Relaxed structures from a DFT study of interstitial O near the interface of orthorhombic Hf0.5Zr0.5O2(100) on amorphous SiO2

They can include metastable forms and reference structures, such as a clean host or a free molecule. Learned potentials proposed many of the starting structures, and made any amorphous part.

A periodic cell (Hf25O175Si37Zr25), relaxed in r2SCAN:
262
Lattice="11.3069 0 0 0.0483 11.343 0 0 0 25.8547" pbc="T T T"
O 9.686 7.99 0.009
O 6.748 1.063 0.142
O 2.868 6.005 0.128
O 11.193 10.258 0.065
O 4.952 7.656 0.226
O 7.268 8.845 0.248
O 9.319 1.887 0.295
O 0.349 6.782 0.289
O 4.882 4.12 0.395
O 2.461 10.934 0.39
Zr 9.111 4.128 0.944
Hf 1.088 4.974 0.925
Zr 2.422 1.85 0.954
Hf 3.567 9.31 1.068
Zr 11.297 8.586 1.208
Hf 5.912 2.776 1.349
Zr 4.639 5.845 1.281
Zr 6.838 10.696 1.272
Hf 10.469 0.606 1.444
Hf 8.225 7.399 1.396
O 8.801 10.741 1.743
O 4.255 1.596 1.778
O 10.918 3.699 1.822
O 6.591 6.194 1.851
O 1.872 8.449 1.876
O 7.687 3.322 2.422
O 2.029 3.416 2.431
O 5.319 10.09 2.402
O 0.938 1.09 2.466
O 8.894 5.611 2.579
O 9.901 7.926 2.564
O 6.489 1.024 2.737
O 3.203 5.589 2.651
O 4.167 7.917 2.658
O 11.038 10.232 2.7
O 0.696 6.146 2.921
O 5.288 4.026 2.999
O 7.481 8.68 2.961
O 3.015 10.725 3.038
O 9.789 1.625 3.111
Zr 4.602 0.516 3.622
Zr 0.264 2.858 3.616
Zr 7.058 5.118 3.648
Zr 2.426 7.334 3.619
Zr 9.269 9.7 3.729
Hf 7.951 1.82 4.018
Hf 3.432 4.084 4.015
Hf 10.307 6.303 4.015
Hf 5.652 8.596 3.962
Hf 1.259 10.889 3.989
O 3.492 1.993 4.452
O 10.333 4.243 4.511
O 5.823 6.535 4.465
O 1.246 8.797 4.498
O 8.092 11.107 4.524
O 0.508 1.29 5.037
O 5.068 10.343 5.034
O 7.297 3.561 5.06
O 2.758 5.818 5.121
O 9.575 8.095 5.059
O 1.68 3.563 5.23
O 8.471 5.834 5.219
O 6.181 1.302 5.334
O 3.945 8.089 5.264
O 10.716 10.388 5.28
O 4.687 4.255 5.715
O 0.189 6.523 5.716
O 6.968 8.816 5.672
O 2.475 11.087 5.724
O 9.167 2.019 5.761
Zr 2.31 1.81 6.292
Zr 9.111 4.088 6.303
Zr 4.578 6.352 6.286
Zr 0.08 8.636 6.277
Zr 6.857 10.897 6.293
Hf 10.37 0.64 6.617
Hf 8.127 7.431 6.593
Hf 3.656 9.686 6.617
Hf 5.862 2.885 6.667
Hf 1.37 5.14 6.661
O 6.435 6.234 7.107
O 1.934 8.561 7.13
O 4.143 1.74 7.186
O 10.956 3.977 7.164
O 8.684 10.838 7.173
O 0.831 1.136 7.608
O 9.896 7.961 7.646
O 7.629 3.44 7.727
O 3.152 5.663 7.701
O 5.41 10.241 7.666
O 8.786 5.696 7.846
O 11.042 10.224 7.835
O 2.001 3.399 7.943
O 4.286 7.987 7.869
O 6.535 1.167 7.987
O 0.757 6.272 8.347
O 7.516 8.568 8.329
O 9.769 1.758 8.431
O 5.241 3.958 8.429
O 3.069 10.82 8.384
Zr 6.946 5.23 8.921
Zr 2.512 7.444 8.889
Zr 9.22 9.751 8.895
Zr 4.752 0.649 8.974
Zr 0.182 2.896 8.962
Hf 10.214 6.436 9.185
Hf 1.222 10.838 9.152
Hf 5.706 8.716 9.298
Hf 7.936 1.94 9.363
Hf 3.427 4.051 9.36
O 5.697 6.618 9.689
O 1.211 8.779 9.653
O 10.307 4.369 9.82
O 3.531 1.978 9.995
O 8.284 11.289 9.975
O 0.635 1.224 10.123
O 9.61 8.17 10.24
O 2.732 5.838 10.269
O 5.161 10.475 10.268
O 7.303 3.717 10.426
O 8.414 5.995 10.409
O 10.716 10.397 10.372
O 1.605 3.561 10.636
O 3.896 8.219 10.555
O 6.192 1.47 10.652
O 7.027 8.963 10.948
O 11.314 6.563 11.023
O 4.661 4.305 11.068
O 2.263 10.845 11.137
O 9.171 2.223 11.155
Zr 2.188 1.563 11.53
Zr 9.049 4.299 11.506
Zr 4.46 6.418 11.464
Zr 0.144 8.684 11.456
Hf 10.008 0.432 11.68
Zr 6.75 10.975 11.7
Hf 8.245 7.577 11.843
Hf 1.242 5.289 11.862
Hf 5.911 3.058 12.133
O 6.394 6.398 12.166
O 1.839 8.233 12.297
Hf 3.361 9.52 12.325
O 10.881 4.012 12.511
O 0.278 1.499 12.627
O 8.479 11.128 12.604
O 3.015 5.824 12.857
O 9.895 8.209 12.89
O 3.481 0.998 12.985
O 8.79 5.829 13.01
O 10.991 10.352 12.957
O 5.176 10.396 13.11
O 6.093 1.279 13.168
O 7.459 3.829 13.248
O 4.624 7.766 13.199
O 1.916 3.287 13.276
Si 0.298 2.897 13.414
O 7.299 8.317 13.538
O 4.549 3.433 13.608
Si 6.117 7.266 13.582
Si 4.799 0.509 13.809
O 0.8 5.863 13.789
Si 10.337 9.306 14.027
Si 7.821 5.175 14.162
O 2.701 9.872 14.185
Si 2.277 6.132 14.345
Si 3.172 3.514 14.408
O 6.5 6.051 14.631
O 0.299 8.731 14.832
O 11.072 2.733 14.877
O 9.195 9.629 15.126
O 2.888 4.892 15.198
O 2.532 7.453 15.214
Si 1.87 8.939 15.195
O 4.748 0.65 15.438
O 2.866 2.351 15.501
O 8.698 4.986 15.504
O 0.385 0.307 15.946
Si 11.115 1.792 16.189
Si 4.092 1.806 16.404
O 9.497 7.378 16.455
O 9.559 1.608 16.58
O 5.071 3.106 16.58
Si 9.201 8.971 16.623
Si 9.416 5.787 16.731
O 1.775 9.559 16.71
O 10.831 5.06 17.044
Si 0.541 10.517 17.137
O 0.591 2.67 17.299
O 7.504 2.983 17.395
O 7.769 9.167 17.422
O 10.43 9.726 17.385
Si 6.048 3.512 17.802
O 3.659 1.372 17.916
Si 8.78 2.151 17.876
Si 11.128 3.851 18.101
O 8.636 5.566 18.114
O 6.101 5.093 18.173
O 0.782 0.069 18.453
O 8.287 0.831 18.667
O 9.773 3.147 18.681
Si 7.031 8.89 18.866
Si 7.334 5.782 19.007
O 5.563 2.678 19.1
O 5.424 9.049 19.161
O 0.713 4.37 19.316
O 7.272 7.359 19.261
Si 4.22 1.824 19.394
O 1.308 6.948 19.667
O 0.607 9.443 19.907
O 7.727 9.917 19.919
Si 8.385 0.003 20.021
Si 0.443 11.068 19.988
O 4.641 0.523 20.229
O 10.559 0.972 20.337
O 3.267 2.677 20.407
O 7.479 5.064 20.44
Si 1.196 5.485 20.352
O 9.99 10.913 20.434
Si 1.528 8.308 20.531
O 3.09 8.756 20.479
Si 4.697 8.793 20.618
O 2.664 5.143 20.907
O 1.447 0.154 21.128
O 7.94 0.927 21.222
O 5.094 4.335 21.231
O 5.209 7.431 21.34
Si 3.563 3.93 21.433
O 0.202 5.569 21.634
Si 6.594 4.622 21.715
O 5.166 9.915 21.697
Si 4.753 0.131 21.803
O 0.957 8.036 22.036
O 7.257 3.279 22.299
Si 7.28 1.687 22.453
O 3.428 0.338 22.649
Si 1.842 0.538 22.626
O 5.814 1.052 22.597
O 6.509 5.776 22.848
Si 0.428 6.691 22.792
Si 5.476 7.027 22.892
O 3.335 3.706 23.027
O 1.462 2.035 23.128
O 4.099 6.69 23.651
O 10.382 6.785 23.666
O 6.183 8.226 23.746
O 1.242 10.856 23.709
O 8.162 1.403 23.783
O 1.613 6.304 23.803
Si 2.506 2.84 24.123
Si 2.829 6.971 24.651
O 3.346 1.781 24.994
O 2.681 8.495 25.166
Si 5.886 8.683 25.25
Si 7.952 1.902 25.284
Si 10.185 6.452 25.257
Si 1.144 11.081 25.288
O 1.829 3.583 25.454
O 10.677 4.804 25.509
O 7.447 3.403 25.629
O 5.216 10.11 25.631
O 0.597 1.215 25.784
O 8.634 5.906 25.809

A periodic cell (Hf25O175Si37Zr25), relaxed in r2SCAN:
262
Lattice="11.3069 0 0 0.0483 11.343 0 0 0 25.8547" pbc="T T T"
O 2.895 6.038 0.038
O 11.14 10.302 0.047
O 6.691 1.113 0.157
O 9.281 1.861 0.208
O 4.945 7.699 0.232
O 0.375 6.82 0.258
O 7.274 8.892 0.325
O 2.403 10.939 0.31
O 4.881 4.151 0.362
Zr 2.397 1.852 0.939
Zr 9.116 4.134 0.9
Hf 1.12 5.027 0.945
Hf 3.539 9.335 1.021
Zr 11.283 8.622 1.18
Hf 5.893 2.81 1.331
Zr 4.622 5.873 1.253
Zr 6.815 10.753 1.281
Hf 10.433 0.634 1.429
Hf 8.233 7.401 1.391
O 4.237 1.622 1.76
O 10.919 3.711 1.792
O 6.583 6.211 1.824
O 1.862 8.465 1.839
O 8.771 10.776 1.759
O 0.913 1.103 2.447
O 7.669 3.344 2.391
O 2.013 3.409 2.443
O 5.31 10.099 2.397
O 9.905 7.944 2.547
O 3.127 5.593 2.564
O 8.89 5.62 2.561
O 4.15 7.925 2.644
O 6.458 1.055 2.744
O 11.017 10.255 2.68
O 0.673 6.161 2.9
O 5.259 4.076 2.972
O 7.488 8.655 2.992
O 2.991 10.756 2.987
O 9.764 1.664 3.086
Zr 4.573 0.529 3.611
Zr 0.245 2.876 3.599
Zr 7.049 5.139 3.622
Zr 2.412 7.355 3.598
Zr 9.251 9.712 3.719
Hf 5.642 8.607 3.948
Hf 7.931 1.841 4.008
Hf 3.41 4.104 3.981
Hf 10.29 6.322 4.003
Hf 1.24 10.908 3.966
O 3.487 2.019 4.441
O 5.805 6.544 4.447
O 10.323 4.265 4.499
O 1.236 8.816 4.471
O 8.081 11.127 4.515
O 0.494 1.305 5.017
O 7.281 3.581 5.037
O 5.056 10.36 5.017
O 2.753 5.833 5.075
O 9.566 8.109 5.051
O 1.667 3.58 5.22
O 8.457 5.851 5.205
O 6.172 1.32 5.333
O 3.933 8.104 5.251
O 10.708 10.403 5.266
O 9.156 2.039 5.745
O 4.669 4.269 5.697
O 0.189 6.543 5.695
O 6.95 8.831 5.671
O 2.476 11.107 5.691
Zr 2.3 1.828 6.276
Zr 9.097 4.105 6.29
Zr 4.57 6.362 6.266
Zr 0.069 8.652 6.263
Zr 6.845 10.913 6.284
Hf 10.357 0.656 6.603
Hf 1.357 5.154 6.642
Hf 8.114 7.447 6.583
Hf 3.647 9.701 6.602
Hf 5.844 2.905 6.652
O 6.423 6.248 7.094
O 1.922 8.582 7.114
O 4.129 1.759 7.176
O 10.942 3.999 7.153
O 8.674 10.855 7.164
O 0.82 1.15 7.587
O 9.887 7.975 7.634
O 7.614 3.455 7.709
O 3.134 5.682 7.672
O 5.397 10.256 7.652
O 8.772 5.712 7.839
O 11.031 10.24 7.823
O 1.986 3.416 7.936
O 4.274 8.003 7.858
O 6.522 1.182 7.982
O 0.745 6.288 8.331
O 7.508 8.584 8.322
O 9.759 1.776 8.418
O 5.227 3.979 8.415
O 3.057 10.839 8.365
Zr 6.935 5.242 8.911
Zr 2.501 7.456 8.874
Zr 9.212 9.764 8.885
Zr 4.741 0.662 8.962
Zr 0.171 2.911 8.952
Hf 1.213 10.851 9.138
Hf 10.205 6.447 9.176
Hf 5.696 8.729 9.287
Hf 7.926 1.952 9.351
Hf 3.415 4.062 9.351
O 1.204 8.793 9.641
O 5.69 6.633 9.678
O 10.299 4.382 9.815
O 3.527 1.993 9.988
O 8.28 11.302 9.97
O 0.635 1.239 10.103
O 9.599 8.182 10.23
O 2.724 5.851 10.253
O 5.156 10.487 10.252
O 7.295 3.727 10.41
O 8.406 6.003 10.409
O 10.709 10.412 10.363
O 3.886 8.231 10.549
O 6.184 1.479 10.645
O 1.599 3.573 10.639
O 7.02 8.973 10.942
O 11.309 6.575 11.01
O 9.164 2.235 11.146
O 4.653 4.32 11.053
O 2.258 10.857 11.128
Zr 0.133 8.697 11.442
Zr 2.18 1.573 11.522
Zr 9.037 4.308 11.505
Zr 4.452 6.429 11.453
Hf 9.991 0.44 11.674
Zr 6.735 10.984 11.693
Hf 8.235 7.584 11.841
Hf 1.23 5.302 11.86
Hf 5.897 3.064 12.119
O 6.385 6.406 12.158
O 1.822 8.246 12.294
Hf 3.345 9.525 12.323
O 10.873 4.024 12.51
O 0.274 1.51 12.606
O 8.463 11.143 12.601
O 3.002 5.845 12.846
O 9.895 8.204 12.879
O 3.466 1.018 12.986
O 8.777 5.831 13.025
O 10.972 10.357 12.951
O 5.159 10.404 13.096
O 6.071 1.289 13.166
O 7.444 3.83 13.228
O 4.613 7.773 13.193
O 1.901 3.299 13.296
Si 0.284 2.901 13.409
O 7.288 8.322 13.531
O 4.546 3.468 13.591
Si 6.106 7.27 13.575
Si 4.781 0.512 13.806
O 0.793 5.884 13.788
Si 10.333 9.299 14.019
Si 7.799 5.165 14.163
O 2.691 9.891 14.187
Si 2.27 6.163 14.34
Si 3.178 3.548 14.403
O 6.484 6.054 14.623
O 0.297 8.743 14.832
O 11.011 2.7 14.851
O 9.182 9.59 15.115
O 2.896 4.928 15.19
O 2.523 7.481 15.219
Si 1.862 8.969 15.209
O 4.725 0.625 15.437
O 2.922 2.403 15.516
O 8.64 4.922 15.522
O 0.343 0.288 15.935
Si 11.101 1.784 16.177
Si 4.124 1.806 16.411
O 9.427 7.306 16.452
O 5.218 3.004 16.615
Si 9.173 8.91 16.602
O 9.572 1.611 16.652
Si 9.4 5.713 16.735
O 1.754 9.601 16.724
O 10.836 5.004 16.99
Si 0.467 10.507 17.129
O 0.649 2.659 17.238
O 7.754 9.172 17.388
O 10.43 9.611 17.363
O 7.57 2.792 17.702
O 3.603 1.421 17.911
Si 6.111 3.405 17.905
Si 8.93 2.048 18.061
Si 11.206 3.833 18.069
O 6.174 4.996 18.206
O 8.703 5.438 18.155
O 0.521 0.075 18.483
O 9.939 3.091 18.779
O 8.735 0.703 18.916
Si 7.089 8.851 18.855
Si 7.394 5.716 19.03
O 7.34 7.302 19.146
O 5.506 2.646 19.191
O 0.822 4.406 19.233
O 5.494 9.01 19.216
Si 4.142 1.821 19.413
O 1.336 6.976 19.621
O 1.584 9.628 19.873
O 7.802 9.826 19.922
Si 0.573 10.855 19.994
O 4.477 0.456 20.18
Si 1.198 5.512 20.312
Si 8.443 11.249 20.265
O 3.254 2.701 20.468
O 7.51 5.077 20.506
O 10.489 10.089 20.451
Si 1.808 8.208 20.567
O 3.398 8.175 20.736
Si 4.912 8.688 20.717
O 2.629 5.17 20.952
O 0.891 0.624 21.086
O 7.478 0.86 21.149
O 5.069 4.473 21.212
O 9.718 11.033 21.276
O 5.71 7.472 21.422
Si 3.567 3.981 21.457
O 0.167 5.628 21.564
Si 6.576 4.624 21.746
O 5.113 9.929 21.75
Si 4.543 0.106 21.764
O 0.941 8.095 21.943
O 7.115 3.216 22.282
O 3.09 0.211 22.397
Si 6.993 1.635 22.453
Si 1.574 0.699 22.55
O 5.473 1.117 22.634
Si 0.431 6.745 22.727
O 6.562 5.671 22.985
Si 5.654 7.013 22.971
O 1.414 2.195 23.138
O 3.391 3.745 23.059
O 4.177 6.789 23.583
O 10.414 6.819 23.646
O 1.016 11.001 23.645
O 7.942 1.325 23.74
O 1.664 6.374 23.692
O 6.347 8.193 23.85
Si 2.524 2.892 24.135
Si 2.874 7.016 24.568
O 3.306 1.753 24.953
O 2.703 8.532 25.107
Si 7.89 1.907 25.233
Si 10.21 6.471 25.235
Si 1.066 11.141 25.239
Si 5.92 8.713 25.293
O 1.88 3.612 25.496
O 10.706 4.832 25.497
O 7.441 3.424 25.584
O 5.229 10.142 25.615
O 0.558 1.269 25.783
O 8.653 5.917 25.788
O 9.686 8.001 25.846

A periodic cell (Hf25O175Si37Zr25, charge +1, net moment 1 μB), relaxed in r2SCAN:
262
Lattice="11.3069 0 0 0.0483 11.343 0 0 0 25.8547" pbc="T T T"
O 11.185 10.273 0.019
O 6.744 1.093 0.147
O 2.837 6 0.056
O 4.711 7.789 0.23
O 9.309 1.911 0.291
O 0.343 6.77 0.292
O 7.166 8.821 0.277
O 2.448 10.855 0.323
O 4.859 4.178 0.423
Zr 2.436 1.857 0.964
Zr 9.106 4.14 0.966
Hf 1.07 4.961 0.963
Zr 11.325 8.603 1.175
Zr 4.617 5.936 1.257
Zr 6.869 10.743 1.274
Hf 10.483 0.623 1.429
Hf 5.905 2.825 1.363
Hf 8.229 7.423 1.393
Hf 3.649 9.541 1.361
O 1.956 8.444 1.744
O 8.819 10.74 1.709
O 4.271 1.591 1.786
O 10.917 3.698 1.843
O 6.56 6.246 1.831
O 7.696 3.346 2.438
O 2.03 3.429 2.446
O 0.966 1.094 2.464
O 9.934 7.943 2.545
O 5.383 10.135 2.479
O 3.204 5.611 2.608
O 8.877 5.644 2.583
O 6.517 1.063 2.734
O 4.189 7.961 2.742
O 11.063 10.245 2.671
O 0.708 6.162 2.911
O 5.3 4.023 3.028
O 7.515 8.676 2.986
O 3.049 10.735 3.017
O 9.805 1.621 3.105
Zr 0.273 2.87 3.638
Zr 2.428 7.335 3.633
Zr 4.686 0.582 3.69
Zr 7.06 5.136 3.66
Zr 9.293 9.709 3.725
Hf 7.981 1.843 4.028
Hf 3.441 4.104 4.011
Hf 10.309 6.325 4.016
Hf 5.701 8.601 4.027
Hf 1.256 10.915 4.001
O 3.5 2.013 4.448
O 10.343 4.261 4.508
O 5.846 6.546 4.484
O 1.265 8.814 4.453
O 8.1 11.117 4.513
O 0.516 1.303 5.038
O 7.309 3.583 5.068
O 2.773 5.835 5.098
O 9.588 8.112 5.054
O 5.077 10.365 5.056
O 1.693 3.576 5.235
O 8.491 5.848 5.226
O 6.177 1.322 5.31
O 3.971 8.096 5.304
O 10.75 10.401 5.262
O 4.686 4.266 5.717
O 0.215 6.544 5.698
O 6.987 8.834 5.701
O 2.493 11.097 5.704
O 9.179 2.03 5.76
Zr 2.321 1.823 6.307
Zr 9.117 4.104 6.319
Zr 4.587 6.359 6.315
Zr 0.091 8.645 6.282
Zr 6.871 10.92 6.312
Hf 10.378 0.648 6.63
Hf 8.142 7.435 6.615
Hf 3.666 9.697 6.636
Hf 5.867 2.908 6.678
Hf 1.372 5.15 6.67
O 6.448 6.242 7.115
O 1.936 8.576 7.127
O 4.156 1.745 7.179
O 10.966 3.988 7.166
O 8.701 10.836 7.164
O 0.844 1.139 7.601
O 9.916 7.964 7.643
O 7.637 3.451 7.731
O 3.15 5.673 7.694
O 5.428 10.245 7.672
O 11.05 10.23 7.828
O 2.009 3.404 7.947
O 8.797 5.702 7.856
O 4.285 7.997 7.887
O 6.55 1.173 7.963
O 0.758 6.274 8.346
O 7.529 8.561 8.342
O 9.781 1.764 8.421
O 5.243 3.963 8.425
O 3.079 10.832 8.382
Zr 6.953 5.24 8.943
Zr 2.516 7.444 8.908
Zr 9.23 9.746 8.903
Zr 4.77 0.657 8.98
Zr 0.196 2.893 8.971
Hf 10.223 6.437 9.205
Hf 1.234 10.822 9.16
Hf 5.709 8.717 9.312
Hf 7.947 1.945 9.363
Hf 3.434 4.046 9.379
O 5.692 6.619 9.691
O 1.203 8.767 9.656
O 10.332 4.37 9.841
O 3.543 1.976 10.005
O 8.288 11.287 9.957
O 0.648 1.215 10.11
O 9.613 8.168 10.246
O 2.724 5.832 10.268
O 5.172 10.483 10.261
O 7.314 3.719 10.426
O 8.419 5.993 10.414
O 10.72 10.389 10.367
O 6.201 1.474 10.626
O 1.609 3.542 10.649
O 3.897 8.225 10.565
O 11.303 6.552 11.049
O 7.029 8.964 10.952
O 9.178 2.218 11.138
O 4.675 4.313 11.059
O 2.254 10.826 11.137
Zr 2.189 1.541 11.541
Zr 9.057 4.293 11.518
Zr 4.444 6.425 11.476
Zr 0.143 8.68 11.477
Hf 10.015 0.426 11.667
Zr 6.754 10.97 11.694
Hf 1.218 5.254 11.878
Hf 8.239 7.581 11.859
Hf 5.917 3.057 12.121
O 6.382 6.413 12.164
O 1.838 8.222 12.305
Hf 3.343 9.525 12.383
O 0.285 1.478 12.598
O 10.852 3.964 12.582
O 8.489 11.121 12.587
O 3 5.79 12.849
O 9.865 8.251 12.905
O 11.022 10.358 12.947
O 3.47 0.924 12.994
O 8.782 5.833 13.001
O 6.091 1.268 13.134
O 5.197 10.371 13.119
O 7.461 3.824 13.243
O 4.604 7.757 13.214
O 1.898 3.244 13.3
Si 0.287 2.834 13.46
O 4.527 3.389 13.57
Si 6.103 7.265 13.592
O 7.288 8.314 13.555
Si 4.818 0.49 13.804
O 0.791 5.82 13.79
Si 10.329 9.355 14.033
Si 7.814 5.177 14.154
O 2.666 9.839 14.234
Si 2.268 6.084 14.346
Si 3.171 3.479 14.406
O 6.479 6.031 14.62
O 0.255 8.701 14.838
O 11.095 2.519 14.914
O 9.207 9.826 15.102
O 2.902 4.857 15.193
O 2.523 7.406 15.198
Si 1.832 8.87 15.214
O 4.801 0.649 15.427
O 2.894 2.321 15.505
O 8.709 5.024 15.488
O 0.352 0.11 16.009
Si 11.088 1.591 16.233
O 9.001 7.549 16.312
Si 4.156 1.818 16.38
O 5.124 3.134 16.501
O 9.531 1.459 16.648
Si 9.33 6.013 16.622
Si 9.034 9.144 16.578
O 11.156 4.518 16.743
O 10.971 5.967 16.766
O 1.74 9.384 16.764
Si 0.508 10.332 17.202
O 7.57 3.063 17.297
O 0.603 2.337 17.418
O 7.646 9.481 17.387
O 10.362 9.598 17.42
Si 6.112 3.6 17.696
O 3.75 1.411 17.9
Si 8.732 2.133 17.877
O 6.209 5.189 18.013
Si 11.209 3.611 18.13
O 8.79 5.58 18.083
O 0.876 11.116 18.568
O 8.05 0.962 18.74
O 9.799 3.044 18.716
Si 7.024 9.022 18.841
Si 7.42 5.867 18.888
O 5.609 2.844 19.036
O 7.329 7.458 19.039
O 5.424 9.128 19.194
Si 4.332 1.905 19.349
O 0.755 4.324 19.258
O 1.33 6.926 19.705
O 7.77 9.951 19.938
Si 8.427 0.055 20.017
Si 0.293 10.893 20.055
O 10.053 11.236 20.102
O 4.819 0.612 20.164
O 7.471 5.188 20.35
Si 1.154 5.438 20.324
O 3.351 2.702 20.385
O 0.495 9.336 20.369
O 3.08 8.788 20.487
Si 4.694 8.866 20.632
Si 1.581 8.208 20.673
O 2.561 5.08 21.008
O 0.968 0.494 21.135
O 5.069 4.488 21.19
O 7.97 0.854 21.319
O 5.228 7.505 21.337
Si 3.59 3.935 21.443
O 0.044 5.51 21.516
Si 6.603 4.694 21.618
Si 4.72 0.23 21.738
O 5.087 9.998 21.729
O 7.228 3.307 22.14
O 1.224 7.751 22.203
O 3.265 0.469 22.339
Si 7.239 1.725 22.422
Si 1.694 0.691 22.547
O 5.745 1.132 22.607
O 6.564 5.826 22.794
Si 0.413 6.448 22.783
Si 5.474 7.023 22.861
O 3.454 3.634 23.043
O 1.408 2.163 23.165
O 4.074 6.535 23.527
O 1.553 5.773 23.725
O 10.412 6.718 23.675
O 1.244 10.941 23.656
O 8.11 1.522 23.775
O 6.032 8.233 23.801
Si 2.541 2.85 24.14
Si 2.738 6.628 24.425
O 2.304 8.203 24.752
O 3.323 1.721 24.98
Si 1.136 11.104 25.245
Si 7.934 1.953 25.289
Si 10.186 6.442 25.272
Si 5.76 8.733 25.297
O 1.903 3.576 25.514
O 10.675 4.787 25.539
O 7.423 3.445 25.67
O 5.171 10.191 25.72
O 0.611 1.228 25.792
O 8.639 5.913 25.821
O 9.689 8.002 25.847
